compound  symmetry  theory  result
orthorhombic Al$_4$Pd$_4$Sc$_3$  Immm  r2SCAN  400–700 nm absorption cross section per volume of a sphere in water in the small-particle limit 21 μm²/μm³; 700–1350 nm absorption cross section per volume of a sphere in water in the small-particle limit 5.1 μm²/μm³
cubic Cr$_2$ZnSe$_2$S$_2$  F$\bar{4}$3m  r2SCAN  magnetization M 0.00 Bohr magnetons per atom